Q: What does DFT (LDA) give for ScAu4 (C2/m) (remark: doubtful: the average over energy may be far from the value at the Fermi level itself, and can even change the other way)?
A: The mean density of states in a window of roughly ±0.4 eV centred on EF is 0.281 states/eV per atom.

Task: estimate the DFT-r2SCAN result for Cu₂Co₈Ni (C2/m).
Answer: volume 11 Å^3/atom

Task: estimate the HISS result for the (110) surface of Cu2CdSiS2Se2 (Fmm2) (11.1 Å film).
Answer: VBM depth below vacuum 6.6 eV

Task: estimate the r²SCAN+D3(BJ) result for a chlorine-for-iodine substitution (ClI) in ZrIBr₂ (Ama2) (1 in 8) (remark: doubtful: the cells may differ in a second way, such as a distortion that only some of them made, so their differences needn't come from the stated change).
Answer: mean density of states in a window of roughly ±0.4 eV centred on EF 0.302 states/eV per atom

Q: What does HSE12 give for Pd₉Cu₂Bi (P4/mmm)?
A: The mean density of states in a window of roughly ±0.4 eV centred on EF is 0.436 states/eV per atom.

Q: What does DFT-r2SCAN give for ordered Al₀.₇₅Ga₀.₂₅SbO₄ (C2)?
A: The volume is 10 Å^3/atom.

Task: estimate the HISS result for a (110) slab of HfNb₂CN₂ (I4mm) (11.1 Å film).
Answer: computed electronic band gap 0.0 eV

Q: What does HSE12 give for a (112̄0) slab of Na₄AgCl₅ (R3̄m) (7.9 Å film)?
A: The computed electronic band gap is 4.8 eV.

Q: What does r²SCANh give for layered perovskite K₂ZnF₄?
A: The computed maximum bandgap in the neighbourhood of the Fermi energy is 6.278 eV and the computed energy of the lowest unoccupied state relative to the highest occupied state is 6.278 eV.

Q: What does DFT-r2SCAN give for a neutral native gallium interstitial (Gaᵢ) in Sc₃PdGa₅ (P31m) (27-atom cell, from the pure elements)?
A: The defect formation enthalpy ΔHf is 3.3 eV.

Task: estimate the DFT-r2SCAN result for a neutral vacancy on the germanium sublattice (VGe) (site 1 of 3) in Pd₄PtNiGe₃ (P1) (27-atom cell, from the pure elements).
Answer: defect formation enthalpy ΔHf 2.3 eV

Task: estimate the DFT-HSE06 result for a (010) slab of Hf₂N₂O (P2₁/m) (6.8 Å film).
Answer: computed direct gap Eg,dir 3.011 eV

Task: estimate the DFT-r2SCAN result for a 2D sheet of SnZnSeTe (P6₃mc) (1 layer).
Answer: computed direct gap Eg,dir 2.139 eV

Task: estimate the DFT-r2SCAN result for a neutral Ta vacancy in TaNbW2 (Fm-3m) (32-atom cell, from the pure elements).
Answer: defect formation enthalpy ΔHf 5.2 eV

Task: estimate the PET-OMat-S (machine-learned potential) result for a neutral vacancy on the iron sublattice (VFe) in Fe₃CuSb₁₂ (R3̄) (32-atom cell, from the pure elements).
Answer: defect formation enthalpy ΔHf 1.4 eV

Task: estimate the PET-OMat-S (machine-learned potential) result for an aluminum-for-arsenic substitution (AlAs) (site 2 of 2) in La₆GeAs₃S₂ (P1̄) (1 in 9).
Answer: substitutional energy 3.5 eV

Q: What does BEEF-vdW give for a (010) slab of Ca₃Pd₂Sn₃ (C2/m) (9.2 Å film)?
A: The computed electronic band gap is 0.0 eV.

Q: What does PET-OMat-S (machine-learned potential) give for a gallium-for-gold substitution (GaAu) in Au₃Cu₂Zn₃ (P6̄2m) (1 in 9)?
A: The substitutional energy is 0.3 eV.

Task: estimate the DFT-PBEsol result for Co substituting for Ru in V3Mo2Ru (P4/mmm) (1 in 4).
Answer: mean density of states in a window of roughly ±0.4 eV centred on EF 0.785 states/eV per atom, spin polarization P close to the Fermi level 5.31 %, net μ_spin per cell 1.299 Bohr magnetons and highest spin magnetic moment among all atomic sites 0.971 Bohr magnetons

Task: estimate the DFT-r2SCAN result for Ca₅Ir₃O₁₂ (P6̄2m).
Answer: mean density of states in a window of roughly ±0.4 eV centred on EF 0.516 states/eV per atom

Q: What does optPBE-vdW give for a neutral vacancy on the magnesium sublattice (VMg) in CaMg₂Co₉ (R3̄m) (36-atom cell)?
A: The mean density of states in a window of roughly ±0.4 eV centred on EF is 1.253 states/eV per atom, the spin polarization P close to the Fermi level is -65.47 %, the net μ_spin per cell is 39.67 Bohr magnetons and the highest spin magnetic moment among all atomic sites is 1.613 Bohr magnetons.

Q: What does DFT-PBEsol give for a chromium-for-manganese substitution (CrMn) in PdBi₂MnO₆ (R3) (1 in 4) (remark: not the ground state)?
A: The substitutional energy is -0.1 eV.

Q: What does DFT-PBEsol give for Sb substituting for S (site 3 of 3) in Rb2Ag4S3 (C2/m) (1 in 12)?
A: The substitutional energy is 1.7 eV.

Q: What does DFT-PBEsol give for TiNbNi₂Si₄ (P4mm)?
A: The volume is 13 Å^3/atom.